Crystal & Space group & Case & Method & μ(Cr) in the lowest-energy state [μ_B] \\
\hline
ScAl & Pm-3m, cubic & Cr diffusion by exchange with a vacancy, on the Al sublattice, in a pair with one Al vacancy & RPBE on r2SCAN geometries & 2.87 \\